ZnIn5S8 in F-43m was studied in r²SCAN, where its mean Bader charge (Zn) equals 0.98 e, its mean Bader charge (In) equals 1.37 e and its mean Bader charge (S) equals -0.98 e.